DFT results

- zincblende GaAs, substitutional P impurity at the Ga site (PGa), 1 × 10²⁰ cm⁻³ defects in the +1 charge state, 1 unpaired electron each, excluding scattering by free carriers: r2SCAN + T-matrix and Boltzmann transport (remark: this method missed its lab check on dopants that give free carriers; the defect's scattering is probably a little low; leaves out scattering by the defect's spin or reorientation) lattice thermal conductivity at 300 K (with only the defect's force-constant change) 18.2 W/(m K)
- 3C-SiC (F-43m), substitutional Mo impurity at the C site (MoC), 1E20 defects/cm3 of charge +2, Mo relaxes away from the ideal site, phonon scattering by carriers not included: PBEsol (partly with r2SCAN force constants) + T-matrix and Boltzmann transport (remark: the same calculation in r2SCAN missed its lab check on dopants that give free carriers; the defect's scattering is probably a little low; may not be converged in the phonon mesh; from a small supercell, whose images affect the defect strongly) lattice thermal conductivity at 300 K (free paths limited by boundaries to 20 nm) 25.5 W/(m K), lattice thermal conductivity at 300 K (free paths limited by boundaries to 100 nm) 47.4 W/(m K), lattice thermal conductivity at 300 K (free paths limited by boundaries to 1000 nm) 68.1 W/(m K)
- β-Ga2O3 (C2/m), substitutional Ca impurity at the Ga site (CaGa), Ga(oct) site, q = -1, N_def = 1×10²⁶ m⁻³, no scattering by free electrons or holes, cell edges a > c > b: HSE06 (partly with r2SCAN force constants) + T-matrix and Boltzmann transport (remark: the same calculation in r2SCAN missed its lab check on dopants that give free carriers; the defect's scattering is probably a little low) lattice thermal conductivity at 300 K (along a) 11.3 W/(m K), lattice thermal conductivity at 300 K (along b) 17.9 W/(m K), lattice thermal conductivity at 300 K (perpendicular to a and b) 15.2 W/(m K)
- zincblende Ge0.5Si0.5 (F-43m), substitutional Hf impurity at the Ge site (HfGe), ordered structure, neutral charge state, off-center Hf, defect concentration 1×10²⁰ cm⁻³: r2SCAN + T-matrix and Boltzmann transport (remark: this method missed its lab check; the real, disordered material conducts heat much less well) lattice thermal conductivity at 300 K (free paths limited by boundaries to 20 nm) 6.80 W/(m K), lattice thermal conductivity at 300 K (free paths limited by boundaries to 100 nm) 12.0 W/(m K), lattice thermal conductivity at 300 K (free paths limited by boundaries to 1000 nm) 17.1 W/(m K)